Ca2ZnPN [P21/m] by r²SCAN => elastic constant (C11) 126 GPa, elastic constant (C12) 46.0 GPa, elastic constant (C13) 41.1 GPa, elastic constant (C22) 179 GPa, elastic constant (C23) 27.5 GPa, elastic constant (C33) 110 GPa
triclinic BaCoRuO5 [P-1, no. 2] by r²SCAN+U => elastic constant (C11) 163 GPa, elastic constant (C12) 65.9 GPa, elastic constant (C13) 59.1 GPa, elastic constant (C22) 189 GPa, elastic constant (C23) 64.8 GPa, elastic constant (C33) 184 GPa
monoclinic BaCuS3 [P2_1, no. 4] by r²SCAN+rVV10 => elastic constant (C46) -4.5 GPa
cubic Y2Zr2O7 [Fd-3m, no. 227] by r²SCAN => elastic constant (C11) 319 GPa, elastic constant (C12) 106 GPa, elastic constant (C44) 90.4 GPa
triclinic AuS2O6F2 [P-1, no. 2] by r²SCAN+rVV10 => elastic constant (C24) -7.1 GPa, elastic constant (C25) -3.2 GPa, elastic constant (C26) 1.6 GPa, elastic constant (C34) 1.9 GPa, elastic constant (C35) -0.1 GPa, elastic constant (C36) 4.0 GPa
monoclinic La4PtTeSe2 [P2/m, no. 10] by r²SCAN+rVV10 => elastic constant (C44) 43.8 GPa, elastic constant (C55) 41.9 GPa, elastic constant (C66) 27.6 GPa, elastic constant (C15) -13.8 GPa, elastic constant (C25) 19.0 GPa, elastic constant (C35) 1.9 GPa
orthorhombic Hf2MnCo6 [Fmmm, no. 69] by r²SCAN => elastic constant (C11) 322 GPa, elastic constant (C12) 92.1 GPa, elastic constant (C13) 107 GPa, elastic constant (C22) 284 GPa, elastic constant (C23) 108 GPa, elastic constant (C33) 318 GPa
monoclinic CuCoF5 [C2/c, no. 15] by r²SCAN+U => elastic constant (C11) 143 GPa, elastic constant (C12) -15.0 GPa, elastic constant (C13) 24.2 GPa, elastic constant (C22) 162 GPa, elastic constant (C23) -28.2 GPa, elastic constant (C33) 77.7 GPa
monoclinic AgAsO3 [C2/m, no. 12] by r²SCAN (remark: elastically unstable) => elastic constant (C44) -13.6 GPa, elastic constant (C55) 27.8 GPa, elastic constant (C66) 63.1 GPa, elastic constant (C15) 4.1 GPa, elastic constant (C25) -10.4 GPa, elastic constant (C35) -7.6 GPa
trigonal TlScMo2O8 [P-3m1, no. 164] by r²SCAN => elastic constant (C11) 93.3 GPa, elastic constant (C12) 45.0 GPa, elastic constant (C13) 19.2 GPa, elastic constant (C33) 38.6 GPa, elastic constant (C44) 14.9 GPa, elastic constant (C14) 2.8 GPa
Nb2SiTe4 [P-1] by r²SCAN+rVV10 => elastic constant (C11) 151 GPa, elastic constant (C12) 11.2 GPa, elastic constant (C13) 36.4 GPa, elastic constant (C22) 37.2 GPa, elastic constant (C23) 19.8 GPa, elastic constant (C33) 134 GPa
rhombohedral Y2CoIr3 [R-3m, no. 166] by r²SCAN => elastic constant (C11) 303 GPa, elastic constant (C12) 133 GPa, elastic constant (C13) 115 GPa, elastic constant (C33) 310 GPa, elastic constant (C44) 56.9 GPa, elastic constant (C14) 12.1 GPa
triclinic Fe2RuIr6 [P-1, no. 2] by r²SCAN => elastic constant (C45) -3.6 GPa, elastic constant (C46) 13.7 GPa, elastic constant (C56) 2.1 GPa
monoclinic C13H14Cl2CoN2 [P2_1/m, no. 11] by r²SCAN+rVV10 => elastic constant (C46) -0.9 GPa
triclinic Mg3Mo2O8(SeO3) [P-1, no. 2] by r²SCAN => elastic constant (C45) 3.5 GPa, elastic constant (C46) 3.7 GPa, elastic constant (C56) 4.9 GPa
FeCoB2 [Amm2] by r²SCAN => elastic constant (C11) 485 GPa, elastic constant (C12) 215 GPa, elastic constant (C13) 211 GPa, elastic constant (C22) 401 GPa, elastic constant (C23) 169 GPa, elastic constant (C33) 519 GPa